First-principles data

We ran r²SCAN on SrLiP (space group P6₃/mmc) and found that its shear modulus G is 40 GPa and its modulus of elasticity in tension is 93 GPa.
We ran r2SCAN+rVV10 on ZnReCl6 (space group P-31c) and found that its shear modulus G is 12 GPa and its modulus of elasticity in tension is 30 GPa.
When ramsdellite MnO₂ is calculated with r2SCAN+U, the shear modulus G is 83 GPa and the modulus of elasticity in tension is 210 GPa.
We ran r²SCAN on LiSiPS (space group Pca2₁) and found that its shear modulus G is 29 GPa and its modulus of elasticity in tension is 73 GPa.
We ran GGA-PBEsol on Zr₂PbO₂ (space group I4/mmm) and found that its shear modulus G is 42 GPa and its modulus of elasticity in tension is 115 GPa.
When Bi2GeSe4 (space group R-3m) is calculated with r2SCAN+D4, the shear modulus G is 18 GPa and the modulus of elasticity in tension is 45 GPa.
We ran r2SCAN+D4 on WCu₂S₇ (space group Cm) and found that its shear modulus G is 11 GPa and its modulus of elasticity in tension is 28 GPa.
When Mn₄TiSc (space group R3m) is calculated with r²SCAN, the shear modulus G is 70 GPa and the modulus of elasticity in tension is 149 GPa.
When Al₃FeMnSi (space group P4₂/mnm) (no spin) is calculated with r²SCAN, the shear modulus G is 136 GPa and the modulus of elasticity in tension is 324 GPa.
We ran r²SCAN on ZnNb₃ (space group Pm-3n) and found that its shear modulus G is 54 GPa and its modulus of elasticity in tension is 146 GPa.
We ran r2SCAN+rVV10 on Th2GeTe (space group R-3m) and found that its shear modulus G is 39 GPa and its modulus of elasticity in tension is 101 GPa.
We ran GGA-PBEsol on V4PdGa3 (space group P-4m2) and found that its shear modulus G is 61 GPa and its modulus of elasticity in tension is 162 GPa.
When CaGeO3 wollastonite (space group P-1) is calculated with r²SCAN, the shear modulus G is 41 GPa and the modulus of elasticity in tension is 107 GPa. When CaGeO3 (perovskite, Pnma) is measured, the shear modulus is 109 GPa (isotropic aggregate).
When RhAcO₃ (space group Pm-3m) is calculated with r²SCAN, the shear modulus G is 87 GPa and the modulus of elasticity in tension is 228 GPa.
When Hg₃Tl₂Te₄ (space group C2/c) is calculated with r2SCAN+rVV10, the shear modulus G is 13 GPa and the modulus of elasticity in tension is 32 GPa.
When FeNi2Ge3 (space group Pnma) is calculated with GGA-PBEsol, the shear modulus G is 66 GPa and the modulus of elasticity in tension is 174 GPa.